Computed values

crystal & space group & case & functional & remark & result \\
\hline
RhSi & Pnma & Cd migration by the vacancy mechanism, on Si's site, paired with a vacancy of Si, axes b < a < c & RPBE on r2SCAN geometries & not checked against measurements; activation energies built on it missed their lab check & migration barrier Em (∥ [010]) 1.11 eV; upper bound on the migration barrier for three-dimensional diffusion 2.16 eV; highest saddle-point energy for solute jumps, relative to the most stable solute–vacancy pair 0.39 eV \\
clean (111) surface of platinum & - & C atom (bonded to 3 H and Si; one of 3 alike) of intact adsorbed SiMe3Cl, θ = 0.94 nm⁻² & RPBE ΔSCF on r2SCAN+rVV10 geometries & its lab check passed, but had no case like this; at best metastable, as a reacted form is lower & C 1s binding energy (referenced to the Fermi level, calibrated to one measured line) 283.62 eV \\
diamond cubic Si & Fd-3m & As on Si's site next to Zn on Si's site, net spin 1 μB at charge 0 and 0 μB at charge -1 & HISS + one-dimensional multiphonon theory with HSE06 coupling & from an extrapolated curve; other routes probably dominate; such values missed their lab check badly, and real capture can be far faster & direct MPE electron capture cross section at 300 K (initial charge 0) 6.3e-23 cm²; σp(T = 300 K) for direct multiphonon capture of a hole at a defect of charge -1 4.4e-15 cm² \\
Ta4N5 & I4/m & point defect Pt_N, lowest of the nonequivalent sites, elemental-reference or zero-vacancy-energy bounds for the rich limits, equilibrium with other compounds disregarded & PBEsol on r2SCAN geometries & not checked against measurements & dissolution energy of Pt from bulk Pt (Ta-rich) 1.63 eV; dissolution energy of Pt from bulk Pt (N-rich) 3.90 eV \\
the reaction cyclo[C(CH3)(NCH3)N(CH3)SiH2]* → SiH2N(C(CH3)(NCH3))(CH3)* on Ni/Si-terminated NiSi(010) (axes b < a < c) & - & - & harmonic transition-state theory on optB88-vdW//rev-vdW-DF2 & the same calculation in rev-vdW-DF2 missed its lab check on barriers; a bond is so stretched that an adsorbate may be little more than its pieces; the barrier may be far too high, as the path may not begin at the reactant's lowest pose; the path may not begin at the reactant's pose & log10 of the rate constant of the forward reaction in s⁻¹ at 200 °C 8.6; log10 of the rate constant of the forward reaction in s⁻¹ at 300 °C 9.5; log10 of the rate constant of the forward reaction in s⁻¹ at 400 °C 10.0 \\
Zn4SeS3 & P-43m & N on Se's site, an ordered alloy & DD-RSH-CAM & a charge may not be stable; a lower state may be missing; this method missed its lab check & double donor level (2+/+) above Ev 0.27 eV; double donor level (2+/+) below Ec 3.44 eV \\
β-Si3N4(10-10) with 4.5 NH2 and 4.5 NH per nm², after replacing 4.5 NH2 per nm² by Cl & - & 1.32 nm² cell & r2SCAN+rVV10 & from a provisional projection & baseline mean ICOHP per surviving Si–N back bond, prior to modification, surface Si that goes on to bond 1 added Cl -8.15 eV; mean ICOHP of the intact Si–N back bonds after modification, for surface Si bonded to 1 added Cl -8.11 eV \\
an intermediate of the gas-phase ligand exchange NiCl2 + AlI3 → NiClI + AlClI2 & - & triplet, with both the old and the new bonds & r2SCAN-D4//ωB97X-D3(BJ) (ωB97X-V for some structures) & not checked against measurements & enthalpy relative to the separated reactants at 298 K -171.4 kJ/mol \\
cubic BAs & F-43m & Ti on B's site, charge -1, 2 unpaired electrons, Ti relaxed off the site, like an interstitial beside a vacancy, no free-carrier scattering, 1e20 defects/cm³ & HSE06 (partly with r2SCAN force constants) + T-matrix and Boltzmann transport & the same calculation in r2SCAN missed its lab check on dopants that give free carriers; leaves out scattering by the defect's spin or reorientation; from a small supercell, whose images affect the defect strongly & lattice thermal conductivity at 300 K with defect scattering from the mass difference only 432 W/mK; phonon thermal conductivity at 300 K with defect-induced force-constant changes but no mass difference 101 W/mK \\
Ge-centred dangling bond with Si₂Ge back-bonds near the SiO2/Si0.75Ge0.25(001) interface with Si0.75Ge0.25 at its own relaxed lattice constant & - & 0.9 Å into the Si0.75Ge0.25 from interface 1, total charge 0, reaction: Ge-H → bare Ge + H in a nearby bond & DFT-HSE06 & one path at one site in one model; more than one step, with one saddle converged; this method missed its lab check & forward energy barrier 2.19 eV \\
GaN & - & point defect W_Ga, charge +1, spin 1, about C3v symmetry, nucleus: N with 4 Ga at 1.93 to 1.96 Å, 4.48 Å from the atom with the most spin, mean of 6 alike & PBEsol on HSE06 geometries & - & a_iso(¹⁴N) 0.90 MHz; ¹⁴N anisotropic hyperfine constant b (A∥ = a + 2b) 0.12 MHz; ¹⁴N quadrupole coupling constant e²qQ/h 0.08 MHz; spin density integrated over the atom's Voronoi cell 0.004 electrons \\
gas-phase oxygen atom transfer reaction IrH(CO)3 + N2O → IrH(O)(CO)3 + N2 & - & - & ωB97X-D3(BJ) & - & Ir Hirshfeld charge (first reactant) -0.10 e; R_N–O (reacting bond in reactant 2) 1.18 Å; second-reactant Mayer bond order for the N–O bond that undergoes reaction 1.74; Hirshfeld partial charge on N at the reaction site of the second reactant 0.22 e \\
bond-breaking step MoOCl4* → MoOCl3* + chlorine adatom on molybdenum (321) with a preadsorbed CO density of 7.2 nm⁻² & - & slab area 1.11 × 10⁻¹⁴ cm² per cell & RPBE//rev-vdW-DF2 & the layer rearranges into a higher form than its reference, and a lower one may exist; any barrier to entering the layer is left out & energy of the activated complex relative to the reactant in the gas phase -1.77 eV \\
elementary step CH3C(O)CHC(CH2)O* + O* → CH2C(O)CHC(CH2)O* + OH* on Rh(100) & - & - & optB88-vdW//rev-vdW-DF2 & the same calculation in rev-vdW-DF2 missed its lab check; a lower path, on which other bonds change too, may exist & activation barrier with respect to the separately adsorbed reactants 0.86 eV \\
interstitial F at the metastable form of the coincidence interface of C54 TiSi2(001) with N-terminated wurtzite AlN(000-1) & - & 1 solute atom/0.79 nm², supercell matching 4:9 surface cells, rotation θ = 0.1°, ε(AlN) = 2.5%, 1.9%, with a < b < c & DFT-PBEsol & the same calculation in r2SCAN missed its lab check; an idealized interface, with no sites tried inside the AlN; the clean interface may be only metastable; a lower, rearranged form on a fracture surface isn't counted; the conductor would break within itself first; the fracture surfaces are metastable; includes a transfer of charge that parted faces wouldn't have & change in Griffith work of interfacial separation per solute atom (Rice-Wang, negative if embrittling), solute on the AlN fracture surface 1.77 eV \\
monoclinic HfO2(010) between W(110) electrodes with 5.6 more O per nm² & - & O vacancy (3.9 Å into the monoclinic HfO2(010) from the electrode's outer plane; nearest its centre are O at 2.0 Å, O at 2.2 Å and Hf at 2.2 Å) in a stack & PBEsol on r2SCAN geometries & atoms' shifts narrowly missed their lab check; one small model of the interface; includes a wider rearrangement of the stack & initial-state contribution to the defect-induced Hf 4f binding-energy shift of an atom 3.3 Å from the defect's center -0.02 eV; initial-state contribution to the defect-induced Hf 4f binding-energy shift of an atom 3.5 Å from the defect's center -0.23 eV; initial-state contribution to the defect-induced O 1s binding-energy shift of an atom 3.6 Å from the defect's center 0.01 eV; initial-state contribution to the defect-induced Hf 4f binding-energy shift of an atom 3.7 Å from the defect's center 0.01 eV \\
Ir(CH3C(O)CHC(CH2)O)(C2H4)2* → Ir(C2H4)2* + CH3C(O)CHC(CH2)O* on Ir(100) & - & - & RPBE//rev-vdW-DF2 & a bond is so stretched that an adsorbate may be little more than its pieces; the barrier may be too low, as DFT didn't follow the whole path & reaction barrier measured from the adsorbed reactant 0.39 eV \\
amorphous oxide of Ga and Zn in the atomic ratio 5:1 & - & Ga atom (bonded to 4 O; to 5 O without the defect; 2.42 Å from the defect) at an O vacancy (charge +2; the missing O was bonded to 2 Ga and 2 Zn; nearest metals Ga at 2.2 Å, Ga at 2.4 Å, Zn at 2.5 Å, Zn at 2.8 Å and Ga at 3.4 Å) & HSE06 on r2SCAN geometries & such values missed their lab check; a learned potential made the glass & C_Q(⁷¹Ga) 25.1 MHz \\
Ta solute at the Σ9(114)[1-10] STGB in fcc Cu & - & 1 solute atom per 1.08 nm² & DFT-r2SCAN & not checked against measurements & free-surface segregation energy, ΔE_seg^FS, relative to substitutional solute in bulk Cu, for the lowest-energy site on either fracture surface (negative = segregation favored) -0.21 eV \\
O vacancy near the interface of an amorphous SiO2 layer on a MoS2 monolayer & - & 8.0 Å into the amorphous SiO2 from interface 1, total charge 0, reaction: Si-Si + a free H atom → Si• + H-Si, or a bridge of H & RPBE & one path at one site in one model; may include a change elsewhere in the stack; the start is hardly a minimum; not checked against measurements & EIS relative to neutral site + free H atom 0.29 eV \\
a single Mg adatom at a B step (with a triangular microfacet) of Al(111) & - & - & transition-state theory on r2SCAN+rVV10 & this method missed its lab check on barriers; only a scale, as the barrier is under 3 kT & intralayer hop rate per path on the terrace, 25 °C 2.2e+11 s⁻¹; intralayer hop rate per path on the terrace, 100 °C 3.6e+11 s⁻¹; intralayer hop rate per path on the terrace, 250 °C 6.4e+11 s⁻¹; intralayer hop rate per path on the terrace, 400 °C 8.8e+11 s⁻¹ \\
single adsorbed sodium atom on bare (0001)-oriented theta-TaN terminated by its tantalum plane & - & - & r2SCAN+rVV10 & this method missed its lab check on barriers; the program warned about an electronic state; the slab's magnetism may be an artefact & hopping barrier along the easiest diffusion direction 0.024 eV \\
WC & P-6m2 & freestanding 0.71 nm thick membrane with (0001) surface orientation, made, 5 atomic layers, W-terminated on both sides, ordered O adlayer of 6.8 atoms/nm² on the top surface, T = 300 K, transport along [11-20] & PBEsol + non-self-consistent spin-orbit coupling on rescaled r2SCAN geometries & not checked against measurements & G_ball/W 4.46 G₀/nm; ballistic conductance per unit area 0.489 ×10¹⁵ S/m²; conductance per unit cross section relative to bulk in the ballistic limit 1.64; electrical conductivity normalized to the bulk value for the same constant relaxation time 1.45; ballistic conductance relative to the clean film along the same crystal direction 0.730 \\
cluster of 4 Cu atoms on the bare InP(110) surface & - & lowest total energy among the structures sampled, no cluster-surface reaction & r2SCAN+rVV10 & this method missed its lab check; an atom lies within the surface; includes a change of depth between the clusters; rests on an intact structure that is metastable against reacting with the surface & fragmentation energy into adsorbed clusters of 2 and 2 atoms 0.35 eV \\
bulk NiF2 & P42/mnm & etch reaction NiF2(s) + 2 C2H6(g) → Ni(C2H5)2(g) + 2 HF(g) & HSE06-D3(BJ)//r2SCAN+rVV10 & only r2SCAN+rVV10 has a lab check's verdict & total reaction energy per atom removed 5.42 eV \\
substitutional nitrogen (N_O) with additional hydrogen near the a-SiO2/a-InGaZnO4 heterointerface & - & 6.3 angstroms inside the InGaZnO4 (amorphous) from interface 2 & DFT-r2SCAN & one site in one model; includes a wider rearrangement of the stack; an unsure charge correction; its depth differs with its charge; the passivant doesn't stay bonded at the defect; not checked against measurements & energy to release H to an interstitial site 6.0 Å into amorphous InGaZnO4, Fermi level at the VBM of amorphous InGaZnO4 0.20 eV; Eb(H) referenced to H interstitial 6.0 Å inside a-InGaZnO4, bound > 0, EF = midgap of a-InGaZnO4 0.20 eV \\
cleavage of the Ge-H bond of GeH2(SiH3)-H (a cluster model of SiGe) by HF with H3O⁺ in aqueous solution & - & 1 M pre-complexed etchant, +3 explicit H2O, direct reaction, no adduct formed & ωB97M-V/SMD//B3LYP-D4 & this method missed its lab check; the change with temperature is unreliable; ωB97M-V's barriers for Ge and SiGe are far above those from measured etch rates & Gibbs free energy barrier at 80 °C (largest rise from the reactants or any preceding minimum) 143.9 kJ/mol; lg(k/s⁻¹) per bond from Eyring theory at 80 °C and c(preassociated etchant) = 1 mol/L -8.4 \\
non-crystalline HfO2 layer over a non-crystalline InGaZn4O7 underlayer & - & Zn atom (bonded to 1 H at 1.84 Å and 4 O at 2.01 to 2.18 Å; bonded to the added H; 0.2 Å into the amorphous InGaZn4O7 from the interface) at an O vacancy with added 2 H (charge +2; 1.4 Å into the amorphous InGaZn4O7 from the interface) in a stack & r2SCAN ΔSCF on HSE06 geometries & atoms' shifts narrowly missed their lab check; one small model of the interface; includes a wider rearrangement of the stack; atoms move off their sites & Zn 2p BE shift (reference: mean peak position inside the amorphous InGaZn4O7, defect absent) 0.05 eV \\
α-cristobalite SiO2(101) with 4.9 single silanols per nm² & - & reaction O-Cu(dmap)* + H2O → O-Cu(OH)* + Hdmap (co-reactant's ligand exchange; following O-H* + Cu(dmap)2 → O-Cu(dmap)* + Hdmap; the grafted Cu is bonded to one O and one OH of the surface; dmap = 1-dimethylamino-2-propoxo), 1.63 nm² cell & transition-state theory on rev-vdW-DF2//r2SCAN+rVV10 & r2SCAN+rVV10 missed its lab check on barriers; the products lie above the transition state; the reference surface relaxed to a lower form & log10 k_ads→TS (k in s⁻¹) at 300 °C 5.4; log10 k_ads→TS (k in s⁻¹) at 400 °C 6.5 \\
interstitial O near the interface of SiO2 on the polar faces of 4H-SiC & - & 2.2 Å into the 4H-SiC from interface 2, the C face, (000-1), of 4H-SiC against SiO2, bonded to 3 Si at charge +2, bonded to 1 C + 2 Si at charge -2 & DFT-HSE06 & one site in one model; a metastable level; involves a charge that breaks a bond of the interface's own; this method missed its lab check & vertical charge transition level (charge -1 to -2) above the valence-band maximum of 4H-SiC 3.60 eV; E_relax after vertical transition (-1 → -2) 0.63 eV; vertical charge transition level (charge -2 to -1) above the valence-band maximum of 4H-SiC 2.31 eV; E_relax after vertical transition (-2 → -1) 0.65 eV; mass-weighted structural difference between the equilibrium geometries in charge states -1 and -2 1.5 amu^½ Å \\
Ru(CO)5 on Al/Ru-terminated RuAl(110) & - & - & rev-vdW-DF2 & this method missed its lab check on binding energies; a pose with a barely broken bond is lower; some starts fell apart, so it may be short-lived & harmonic free energy of adsorption at 10 Pa and 200 °C -2.79 eV; harmonic free energy of adsorption at 10 Pa and 300 °C -2.48 eV; harmonic free energy of adsorption at 10 Pa and 400 °C -2.17 eV \\
R3m InGaZnO4 with Ti substituted for 4% of the In atoms (4.9×10²⁰ cm⁻³) & - & crystal with separate Ga and Zn layers, neutral dopants in a periodic supercell, undoped r2SCAN lattice parameters, without SOC & LAK on r2SCAN geometries & the same calculation in HSE06 missed its lab check; the mass is rough, as the band is strongly mixed & optical m* for n-type carriers 0.509 m₀; unscreened plasma energy ħω_p 1.15 eV \\